First-principles data

[r²SCAN] Pd5Ga in C2/m, no. 12: states at the Fermi level per eV per atom of its element (Pd 4d) = 0.64, states at the Fermi level per eV per atom of its element (Ga 4s) = 0.095, states at the Fermi level per eV per atom of its element (Ga 4p) = 0.18
[r²SCAN] Rh2PtSb in P4/mmm, no. 123: permittivity at 633 nm (ε1) = 7.2, permittivity at 633 nm (ε2) = 53
[r²SCAN] GaRh2Se4 in Fd-3m, no. 227: formation energy = -0.54 eV/atom
[r2SCAN shifted to the HSE06 gap + SOC] NaAgPbCl4 in Imma, no. 74: refractive index at long wavelengths = 1.90, electronic permittivity = 3.61, refractive index at 589 nm = 1.96, birefringence at long wavelengths = 0.041, birefringence at 589 nm = 0.042, Abbe number = 20
[r2SCAN+rVV10] AgBi2SbS5 in Cmc2_1, no. 36: elastic constant (C44) = 15.1 GPa, elastic constant (C55) = 18.3 GPa, elastic constant (C66) = 9.9 GPa
[r²SCAN] La2MgNi4Si3 in P-4m2, no. 115: quadrupole coupling size (Mg) = 6.28 MHz, highest NQR line (Mg) = 1.88 MHz
[r²SCAN] Na4CaGe2Se6 in C2, no. 5: r2SCAN gap without the coupling = 2.31 eV
[r²SCAN] Fe2CuAl2 in R-3m, no. 166: electrons per atom (filled shells, Fe 3d) = 6.8, band centre from the Fermi level (filled shells, Fe 3d) = -2.41 eV, electrons per atom (filled shells, Cu 3d) = 9.7, band centre from the Fermi level (filled shells, Cu 3d) = -4.00 eV, electrons per atom (filled shells, Al 3p) = 2.6, band centre from the Fermi level (filled shells, Al 3p) = -4.11 eV